Simulation summary

Compound & Symmetry & Case & Theory & Remark & Result \\
\hline
MoZrTaS6 & - & two-dimensional (2D) nanosheet, at the lattice parameters of MoZrTaSe6 & GGA-PBEsol & - & average DOS within approximately ±0.2 eV of the Fermi level 0.616 states/eV per atom; largest on-site spin moment 0.698 μB \\
ordered Zr0.6Ti0.4N & C2/m, #12 & - & r2SCAN meta-GGA & - & average DOS within approximately ±0.2 eV of the Fermi level 0.384 states/eV per atom \\
Pt2ReGa & Fm-3m & on the lattice of Pt2MnGa & GGA-PBEsol & - & average DOS within approximately ±0.2 eV of the Fermi level 1.084 states/eV per atom; mean Fermi velocity ⟨v_F⟩ 3.050 10⁵ m/s; largest on-site spin moment 0.000 μB \\
ordered PtNiSi0.5Ge1.5 & Pm, #6 & - & r2SCAN meta-GGA & - & average DOS within approximately ±0.2 eV of the Fermi level 0.259 states/eV per atom \\
ScMn2Sb2 & P-3m1, #164 & biaxially strained by +2.4% in the (0001) plane & r2SCAN meta-GGA & - & average DOS within approximately ±0.2 eV of the Fermi level 0.608 states/eV per atom; largest on-site spin moment 3.889 μB \\
europium telluride & Fm-3m, #225 & +2% strain applied along the [111] axis & GGA-PBE & doubtful & average DOS within approximately ±0.2 eV of the Fermi level 0.586 states/eV per atom; spin polarisation in the vicinity of the Fermi level 83.89 % \\
SbBN2 & R3m, #160 & - & RPBE & - & average DOS within approximately ±0.2 eV of the Fermi level 0.231 states/eV per atom; mean Fermi velocity ⟨v_F⟩ 4.924 10⁵ m/s \\
Fe6GaSn & P-6m2, #187 & ferromagnetic configuration & GGA-PBEsol & - & average DOS within approximately ±0.2 eV of the Fermi level 0.556 states/eV per atom; spin polarisation in the vicinity of the Fermi level -25.45 %; largest on-site spin moment 2.164 μB \\
copper(II) selenide & P4/nmm, #129 & -2.25% strain applied along the [100] axis & r2SCAN+D3(BJ) & - & average DOS within approximately ±0.2 eV of the Fermi level 0.670 states/eV per atom; mean Fermi velocity ⟨v_F⟩ 4.665 10⁵ m/s; strain energy per atom 1.952 meV per atom; uniaxial tensile stress (negative in compression) -1.462 GPa \\
CoNiIn & P3m1, #156 & - & vdW-DF & - & average DOS within approximately ±0.2 eV of the Fermi level 0.980 states/eV per atom; spin polarisation in the vicinity of the Fermi level -45.78 %; largest on-site spin moment 0.993 μB \\
Sr2TiTaO6 & P4/mmm & +3% uniaxial strain along [100] & PW91 & - & average DOS within approximately ±0.2 eV of the Fermi level 0.230 states/eV per atom \\
Ta3WC2N2 & Cm, #8 & biaxially strained by +2.4% in the (100) plane & GGA-PBEsol & - & average DOS within approximately ±0.2 eV of the Fermi level 0.416 states/eV per atom; strain energy per atom 30.16 meV per atom; average in-plane stress (tensile positive) 17.91 GPa \\
MgS3 & Pmm2, #25 & - & r2SCAN meta-GGA & doubtful & average DOS within approximately ±0.2 eV of the Fermi level 0.122 states/eV per atom \\
Pt2GeSi2 & I4/mmm, #139 & - & r2SCAN meta-GGA & - & average DOS within approximately ±0.2 eV of the Fermi level 0.241 states/eV per atom \\
Ti2Pd3AlBr2 & I-4m2, #119 & at the lattice parameters of Ti2Pd3AlI2 & DFT-LDA & - & average DOS within approximately ±0.2 eV of the Fermi level 0.983 states/eV per atom; spin polarisation in the vicinity of the Fermi level 0.78 %; largest on-site spin moment 0.040 μB \\
TiO & P-62m & - & GFN1-xTB (tight binding) & - & average DOS within approximately ±0.2 eV of the Fermi level 0.560 states/eV per atom; ΔE (vs. C2/m phase) 65.27 meV per atom \\
Au2Ag3In3 & Pmm2, #25 & uniaxial strain ∥ [100]: -4.5%, transverse dimensions constant & GGA-PBEsol & - & average DOS within approximately ±0.2 eV of the Fermi level 0.270 states/eV per atom; uniaxial tensile stress (negative in compression) -6.491 GPa \\
Ga2PSb & P3m1 & - & GGA-PBEsol & doubtful & average DOS within approximately ±0.2 eV of the Fermi level 0.055 states/eV per atom \\
YSc & P-6m2 & -0.75% uniaxial strain along [0001] & rSCAN & - & average DOS within approximately ±0.2 eV of the Fermi level 1.753 states/eV per atom; mean Fermi velocity ⟨v_F⟩ 2.797 10⁵ m/s \\
HfZrPdAl & F-43m & - & r2SCAN meta-GGA & - & average DOS within approximately ±0.2 eV of the Fermi level 1.517 states/eV per atom; mean Fermi velocity ⟨v_F⟩ 2.350 10⁵ m/s \\
PbHgSe2 & P-6m2, #187 & - & rev-vdW-DF2 & - & average DOS within approximately ±0.2 eV of the Fermi level 0.182 states/eV per atom \\
MoReS4 & - & two-dimensional (2D) nanosheet & r2SCAN meta-GGA & - & average DOS within approximately ±0.2 eV of the Fermi level 0.526 states/eV per atom \\
AgGaSeTe & Fmmm, #69 & at the lattice parameters of InGaSeTe & GGA-PBEsol & doubtful & average DOS within approximately ±0.2 eV of the Fermi level 0.035 states/eV per atom \\
Ti5C2N3 & R-3m, #166 & - & SCAN & - & average DOS within approximately ±0.2 eV of the Fermi level 0.318 states/eV per atom \\